DFT results

crystal; method; d_min(adatom–Pt) at the saddle point of the lowest-energy hopping path [Å]; z_TS − z_top(clean) for the lowest-barrier hop [Å]; Bader charge at the saddle point for the most favorable hop [e]; magnitude of the adatom's Hirshfeld spin moment at the transition state of the lowest-barrier hop [μ_B]
Nb monomer on Pt(100); r²SCAN+rVV10; 2.28; 1.64; 1.35; 0.00